First-principles data

ordered InGa0.5Al0.5S3 in C2/c by DFT-PBEsol → lowest optical phonon at the zone centre (negative if imaginary) 41.27 cm⁻¹
K2Li2PbO4 in C2/m, neutral K interstitial (K_i), 27-atom supercell, referenced to the pure elements by AM05 (remark: doubtful: it includes the strain energy of another functional's geometry) → defect formation energy 1.7 eV
CsPbTlBr6 in P312 by SevenNet-0 (machine-learned potential) → bulk modulus 14 GPa
Ga5AlN3As3 in P3m1, Sn substituting for Ga (site 5 of 5), 1 in 15 by SOGGA11 → substitution energy 1.6 eV
Ir2Rh, slab cut parallel to the (001) plane, t ≈ 11 Å, outermost Rh atoms replaced with Au by DFT-PBEsol → density of states within about 0.2 eV of the Fermi level 1.232 states/eV per atom
(10-10)-oriented CoCuSn2 surface in P-3m1, d_slab = 13.8 Å by DFT-r2SCAN → mean distance to the nearest neighbour 2.525 Å, distance between the film's outermost nuclei 12.32 Å, shortest distance between two atoms 2.491 Å
(100)-oriented NpAsS surface in P4/nmm, d_slab = 9.5 Å by DFT-PBEsol → mean distance to the nearest neighbour 2.661 Å, distance between the film's outermost nuclei 7.637 Å, shortest distance between two atoms 2.617 Å
tellurium tetraiodide (TeI4) in P-1, neutral I monovacancy (VI) (site 4 of 4), I-rich limit, 30-atom supercell by HSE06+D3(BJ) (remark: doubtful: it includes the strain energy of another functional's geometry) → defect formation energy 1.8 eV